First-principles data

DFT (PBEsol) predicts that Mg2La4IrRh5Ga8 (space group Fmm2) has an energy of mixing from MgLa2Ir3Ga4 and MgLa2Rh3Ga4 in the P-4m2 structure of 0.311 meV/atom.